## Cu2ZnSnS4 (P-42c)
HSE06 + spin-orbit coupling results
undoped Seebeck coefficient at 600 K in the density-of-states scattering model: -1067 uV/K

## BaAuAs2 (Cmcm)
r²SCAN+rVV10 results
electric field gradient Vzz at Au: -3.79 ×10²¹ V/m²
asymmetry parameter of the electric field gradient at Au: 0.22

## rhombohedral Bi (01-12)/SiO2 (101) [I-42d] interface
r²SCAN+rVV10 with HSE06 band edges results
remark: this method failed a lab check: a barrier's change between two metals on one substrate
n-type Schottky barrier height: 1.78 eV
p-type Schottky barrier height: 6.04 eV

## ZrVSi2O7 (C2)
r²SCAN+U results
rms displacement of Zr along the a axis at 298 K: 0.059 angstrom
root-mean-square displacement of zirconium atoms along b at 298 K: 0.059 angstrom
Zr c-axis RMS displacement at 298 K: 0.061 angstrom
rms displacement of V along the a axis at 298 K: 0.069 angstrom
root-mean-square displacement of vanadium atoms along b at 298 K: 0.065 angstrom
V c-axis RMS displacement at 298 K: 0.072 angstrom